Formula	Space group	Case	Method	Remark	VBM depth below vacuum [eV]
P1 S3 Sn1	R-3	free-standing 2D crystal, 1L nanosheet	LDA	-	6.0
B2 C8 Cu1 N8	-	free-standing 2D crystal	PBEsol	-	8.7
ZnInNO	Pca21	(100) surface, 11.7 Å film	r2SCAN+D3(BJ)-ATM	-	5.5
Ge1 Si1(001)	Pmma	16.6 Å layer with hydrogen surface passivation	SCAN+rVV10	-	4.7
Cl5 Cs2 Ir1 O1(001)	Cmcm	4.3 Å thick	HISS	-	7.8
RbLiRhF6	P312	(11-20) surface, 10.5 Å film	r2SCAN+rVV10	-	7.0
Bi2 S1 Se2(001)	Pnma	11.5 Å thick	PBEsol	-	5.4
Au2 Br1 I1	P4<sub>2</sub>cm	free-standing 2D crystal, thickness of 4 layers	HISS	doubtful	4.1
BaLa2SnO6	P21/c	(001) surface, 4.4 Å film	HSE06	-	4.2
LiMgInO3	Imm2	(010) surface, 8.6 Å film	MGGAC	-	5.8
Cd2 Hg2 Mg1 S5(100)	I-4m2	4.1 Å thick	LDA	-	5.9
CdHgTe2	-	(001) film, about 12 Å thick (on the ordered crystal's own axes), with Se for the outermost Te	WC	-	4.9